Computed values

Q: What does PBEsol give for Sc₃SiS₂ [Immm, #71] (-1% isotropic strain within the (001) plane)?
A: The volume per atom is 17.7 Å³ per atom.